DFT results

At the PET-MAD-S 1.6 (machine-learned potential) level, tetragonal VTaSc2O8 (space group I-4, tetragonal) shows a lowest optical phonon frequency at Γ (imaginary shown as negative) of 90.29 1/cm.